| Crystal | Space group | System | Method | Result |
|---|---|---|---|---|
| Pt4CuSn | C2/m | (100) surface, 8.8 Å film | r2SCAN | average nearest-neighbor distance 2.649 Å; film thickness t from the outermost nuclear positions 7.070 Å; shortest interatomic distance d_min 2.627 Å |
| intermetallic TiTa2Ru5Al2 (101) | P4/mmm, tetragonal | 12.1 Å thick film | r2SCAN | average nearest-neighbor distance 2.557 Å; film thickness t from the outermost nuclear positions 11.13 Å; shortest interatomic distance d_min 2.434 Å |
| In3Ga2P2As3 (010) | Cm, monoclinic | 4.1 Å thick film | HSE06 | average nearest-neighbor distance 2.420 Å; film thickness t from the outermost nuclear positions 3.113 Å; shortest interatomic distance d_min 2.290 Å |
| intermetallic TaPd3 (100) | P21/m, monoclinic | 9.5 Å thick film | r2SCAN | average nearest-neighbor distance 2.675 Å; film thickness t from the outermost nuclear positions 8.258 Å; shortest interatomic distance d_min 2.595 Å |
| intermetallic Mg5Zn4Al4 (101) | I4/m, tetragonal | 3.8 Å thick film | r2SCAN | average nearest-neighbor distance 2.623 Å; film thickness t from the outermost nuclear positions 2.761 Å; shortest interatomic distance d_min 2.507 Å |
| Hf2V2S4TeSe3 | - | 2D form | r2SCAN | average nearest-neighbor distance 2.478 Å; thickness excluding van der Waals radii 3.555 Å; lattice parameter a 7.121 Å; cell length b 12.31 Å; average distance d_avg from Te to the 3 nearest atoms 2.849 Å; average distance d_avg from Se to the 3 nearest atoms 2.607 Å |
| intermetallic TaRhNiZn (100) | I-4m2, tetragonal | 3.9 Å thick film | r2SCAN | average nearest-neighbor distance 2.527 Å; film thickness t from the outermost nuclear positions 2.460 Å; shortest interatomic distance d_min 2.443 Å |
| gallium tin antimonide (GaSn2Sb) | I-42d, tetragonal | (110)-oriented surface, 11.2 Å thick film | r2SCAN | average nearest-neighbor distance 2.705 Å; film thickness t from the outermost nuclear positions 9.916 Å; shortest interatomic distance d_min 2.629 Å |
| intermetallic YNi4GaAl2 (11-20) | R-3m, rhombohedral | 4.0 Å thick film | r2SCAN | average nearest-neighbor distance 2.406 Å; film thickness t from the outermost nuclear positions 2.587 Å; shortest interatomic distance d_min 2.323 Å |
| intermetallic Ta5Mn4Fe (101) | P4/mmm, tetragonal | 8.9 Å thick film | r2SCAN | average nearest-neighbor distance 2.619 Å; film thickness t from the outermost nuclear positions 8.852 Å; shortest interatomic distance d_min 2.514 Å |
| intermetallic Zr4TiZn (010) | Cmmm, orthorhombic | 12.9 Å thick film | r2SCAN | average nearest-neighbor distance 2.945 Å; film thickness t from the outermost nuclear positions 10.45 Å; shortest interatomic distance d_min 2.891 Å |
| platinum germanide (PtGe2) | - | (110)-cut slab, thickness ~11 Å, Ni replacing the outermost Pt atoms | PBEsol | average nearest-neighbor distance 2.446 Å; thickness excluding van der Waals radii 8.229 Å; distance from a substituted site to the nearest host atom in the film 2.311 Å |